Computed values

We ran HSE06 on LaSeH (P-6m2) and found that its calculated direct gap E_g,dir is 3.230 eV and its median optical transition energy is 6.249 eV.
We ran PBEsol on tetragonal Sr₂PdCoSi₂ (P4̄m2, no. 115) and found that its electronic density of states near the Fermi level (within about 0.2 eV) is 0.640 states/eV per atom, its spin polarisation near the Fermi level is 17.75 %, its modulus of rigidity (Hill average) is 22.06 GPa, its Hill Young's modulus E_H is 51.83 GPa, its single-crystal elastic constant C11 is 75.07 GPa and its single-crystal elastic constant C12 is -0.51 GPa.
When orthorhombic Mg₅Zn (Amm2, no. 38) is calculated with PET-OMAD-S (machine-learned potential), the ΔH_f is 0.00 eV atom⁻¹.
We ran PBEsol on Ag5Cu2 (I4/mmm) and found that its single-crystal elastic constant C33 is 144.4 GPa, its single-crystal elastic constant C44 is 63.69 GPa, its Voigt-Reuss-Hill Poisson ratio ν_VRH is 0.370, its longitudinal acoustic velocity (polycrystalline average) is 4.135 km s⁻¹, its aggregate shear-wave velocity V_S is 1.877 km s⁻¹ and its θ_D from the mean sound velocity is 254.6 K.
When monoclinic MoPt₂Se₅Te (Cm, no. 8) (uniaxial ε_[010] = +1.5%, ε_⊥ = 0) is calculated with HSE06, the calculated direct gap E_g,dir is 0.511 eV.
We ran SevenNet-0 (machine-learned potential) on monoclinic Lu₂Nb₂SiO₉ (C2/m, no. 12) and found that its ΔH_f is -2.93 eV atom⁻¹.
We ran r²SCAN50+SOC on triclinic C₉H₈INO₂S (P1̄, no. 2) (P = 3 GPa) and found that its calculated electronic band gap is 5.70 eV.
We ran HSE12 on cubic LaAgZn₂ (Fm3̄m, no. 225) and found that its bulk modulus B_0 is 63 GPa.
We ran LDA on CaCuFeGe2 (I-4m2) (+2.4% biaxial strain in the (001) plane) (remark: not the ground state) and found that its magnetization M is 0.40 μ_B/atom.
When Ca3Ag3AsP2 (P-6) is calculated with r2SCAN, the lowest optical phonon frequency at Γ (imaginary shown as negative) is 68.57 cm⁻¹.
We ran PBEsol+DMFT on tetragonal MnRh₂In (P4/mmm, no. 123) (under biaxial strain of -2% in the (001) plane) and found that its largest lasting magnetic moment of any d shell in the paramagnetic regime is 3.966 μB and its maximum instantaneous local moment of a d shell is 4.072 μB.
We ran r2SCAN on tetragonal Ir₂AgZn₅ (I4/mmm, no. 139) (uniaxial ε_[100] = +1%, ε_⊥ = 0) and found that its electronic density of states near the Fermi level (within about 0.2 eV) is 0.390 states/eV per atom, its energy difference ΔE with respect to the unstrained lattice is 1.171 meV/atom and its applied uniaxial stress (σ > 0 for tension) is 2.578 GPa.
When tetragonal La₂MnZnAs₂S₂ (P4̄m2, no. 115) (under biaxial strain of +1% in the (100) plane) is calculated with AM05, the largest on-site spin moment is 3.939 μB.
When triclinic Mg₃Zn₃S₅Se (P1, no. 1) is calculated with PET-OMAD-S (machine-learned potential), the atomic volume is 21.4 Å3/atom.
We ran GAM on YGe2 (I41/amd) and found that its electronic density of states near the Fermi level (within about 0.2 eV) is 0.401 states/eV per atom.
We ran PET-OMat-S (machine-learned potential) on trigonal TaTi₂SiC₄ (P3m1, no. 156) and found that its atomic volume is 12.9 Å3/atom.